When IF3 [P-1] is calculated with r2SCAN+D3(BJ), the hole effective mass mh* harmonically averaged over directions is 1.525 mₑ.